First-principles data

Si dangling bond (backed by two N and one O) with added OH near the interface of Si4O5N2 on Si(001), a-Si4O5N2 side of interface 1, d = 4.1 Å by DFT-HSE06 (remark: one site in one model; shallow levels aren't counted; a lower structure may be missing) => charge state of lowest formation energy over the whole Si band gap 0.00 e